Q: What does SCAN give for Sn2TeS in P4/mmm, No. 123?
A: The volume is 28.4 Å³ per atom.